Calculated properties

We ran DD-r²SCAN on Sb replacing Hf (Sb_Hf) in HZO (Pc, no. 7) (net spin moment: 1 μB for charge -2, 0 μB for charge -3, metastable defect configuration for charge -3) (remark: one charge is never the lowest (negative U); the same atoms are lower as another defect; the host also self-traps holes; such values missed their lab check) and found that its vertical emission energy for recombination of a valence band hole with the defect in charge state -3 is 4.14 eV. When substitutional Se (Se_C) in cubic diamond (carbon) (M_tot = 1 μ_B at q = +1, M_tot = 0 μ_B at q = 0) is calculated with DD-r²SCAN (remark: such values missed their lab check), the E_em^vert (e⁻ capture, initial q = +1) is 1.10 eV, the E_opt (vertical), electron photoionization to the conduction band from charge 0 is 1.92 eV, the vertical emission energy for recombination of a valence band hole with the defect in charge state 0 is 3.67 eV and the E_opt (vertical), hole photoionization to the valence band from charge +1 is 4.48 eV. We ran r2SCAN on C replacing O next to an O monovacancy (C_O–V_O) in β-gallia (C2/m, no. 12) (O sites: CN = 4 to Ga, d_avg = 2.01 Å, and CN = 3 to Ga, d_avg = 1.87 Å, M = 1 μB (q = -1), 0 μB (q = -2), metastable at q = -1) (remark: one charge is never the lowest (negative U); the host also self-traps holes; such energies were too low in their lab check) and found that its vertical emission energy for recombination of a valence band hole with the defect in charge state -2 is 1.37 eV. We ran DD-r²SCAN on Al replacing Hf (Al_Hf) in o-hafnium dioxide (Pca21, no. 29) (M_tot = 2 μ_B at q = +1, M_tot = 1 μ_B at q = 0) (remark: the same atoms are lower as another defect; such values missed their lab check) and found that its E_em^vert (e⁻ capture, initial q = +1) is 4.55 eV and its E_opt (vertical), hole photoionization to the valence band from charge +1 is 2.32 eV. When Cu on Si's site in 3C-SiC (F-43m) (net spin 2 μB at charge +1 and 3 μB at charge 0) is calculated with HISS (remark: the spin is unsure; such values missed their lab check), the E_em^vert (e⁻ capture, initial q = +1) is 2.26 eV, the E_opt (vertical), electron photoionization to the conduction band from charge 0 is 2.72 eV and the E_opt (vertical), hole photoionization to the valence band from charge +1 is 0.50 eV. We ran DD-r²SCAN on Pt replacing Zr (Pt_Zr) in monoclinic zirconium oxide (M_tot = 1 μ_B at q = +1, M_tot = 0 μ_B at q = 0) (remark: the host also self-traps holes; such values missed their lab check) and found that its vertical emission energy for recombination of a valence band hole with the defect in charge state 0 is 0.31 eV and its E_opt (vertical), hole photoionization to the valence band from charge +1 is 2.29 eV. We ran HISS on substitutional Ge next to substitutional In (Ge_Si–In_Si) in silicon (M_tot = 1 μ_B at q = 0, M_tot = 0 μ_B at q = -1) (remark: such values missed their lab check) and found that its E_em^vert (e⁻ capture, initial q = 0) is 0.96 eV and its E_opt (vertical), hole photoionization to the valence band from charge 0 is 0.46 eV. When Ga replacing Al next to an Al monovacancy (Ga_Al–V_Al) in aluminum nitride (M_tot = 2 μ_B at q = +1, M_tot = 3 μ_B at q = 0) is calculated with r2SCAN (remark: may be a broken-symmetry spin state; such energies were too low in their lab check), the E_em^vert (e⁻ capture, initial q = +1) is 4.17 eV and the E_opt (vertical), hole photoionization to the valence band from charge +1 is 0.74 eV. We ran HSE06 on Bi replacing La (Bi_La) in hexagonal lanthanum(III) oxide (P-3m1, no. 164) (M_tot = 1 μ_B at q = -1, M_tot = 0 μ_B at q = -2) (remark: one charge is never the lowest (negative U); the same atoms are lower as another defect; the host also self-traps holes; such energies were too low in their lab check) and found that its vertical emission energy for recombination of a valence band hole with the defect in charge state -2 is 2.56 eV and its E_opt (vertical), hole photoionization to the valence band from charge -1 is 4.89 eV. We ran DD-r²SCAN on N replacing O (N_O) in theta-aluminium oxide (O site with 4 Al ligands, mean bond length 1.93 Å, net spin moment 1 μB when the charge is 0 and 0 μB when it is -1, metastable geometry at charge 0) (remark: such values missed their lab check) and found that its E_em^vert (e⁻ capture, initial q = 0) is 3.61 eV, its E_opt (vertical), electron photoionization to the conduction band from charge -1 is 7.14 eV, its vertical emission energy for recombination of a valence band hole with the defect in charge state -1 is 1.51 eV and its E_opt (vertical), hole photoionization to the valence band from charge 0 is 5.04 eV.